First-principles data

Cu4CdZnSn2S8 [P-42m] | HSE06 with independent particles, at long wavelengths | zero-frequency IPA birefringence from the HSE06 band structure 0.110 | zero-frequency refractive index n(0) from HSE06 bands in the IPA 2.58
Sc2BiTe [No. 166] | r2SCAN, from the optical spectrum | ωp,intra 4.02 eV
Mn2VO5 [No. 62] | r2SCAN+U, with HSE06's ε∞ | highest phonon frequency at Γ with the non-analytical term correction 965 cm^-1 | static birefringence Δn(0) 0.3
ZnAl2Se4 [Fd-3m], temperature: 300, mass of: Se, mass: 32.1 | Boltzmann equation in r2SCAN, with Se's mass set to 32.1 | wave-like tunneling fraction of the lattice thermal conductivity at 300 K from the Boltzmann transport equation in r2SCAN with the mass of one element altered 5.91 % | Γ_4ph/Γ_total of heat-carrying phonons at 300 K (r2SCAN, BTE, mass of one element changed) 4.6 % | phonon MFP at 50% κL accumulation at 300 K from the r2SCAN BTE with the atomic mass of one element modified 106.7 nm | r2SCAN phonon thermal conductivity in the a direction at 300 K from Boltzmann transport theory with one element's mass artificially altered 8.43 W m-1 K-1 | κl,b (300 K, BTE, r2SCAN, mass substitution on one element) 8.43 W m-1 K-1 | κL along c at 300 K (r2SCAN BTE, mass of one atomic species changed) 8.43 W m-1 K-1
Sc6SiS5 [C2/m] | linear response in r2SCAN | electron-phonon coupling strength 0.39
CuGaSiSe4 [No. 82] | HSE06 | mean atomic volume 23.6 Å³/atom
Ti3SiO [No. 63] | phonons alone in PBEsol, at 300 K | electron mean free path at 300 K 5.4 nm
HgTl2O [R3m] | r²SCAN | density 10.34 g/cm3 | energy relative to competing phases 9 meV/atom | crystal binding energy relative to isolated atoms 2.36 eV atom⁻¹